{"compound": "Ca₂Bi₂O₇", "space_group": "Imma", "system": "Ti_Bi (site 2 of 2), 1 in 8", "method": "DFT (PBEsol)", "substitutional energy [eV]": -5.43}
{"compound": "Cd₅Se₂Te₃", "space_group": "Cm", "system": "Sb_Se, 1 in 6", "method": "DFT-LDA", "remark": "doubtful: it includes the strain energy of another functional's geometry", "substitutional energy [eV]": 1.80}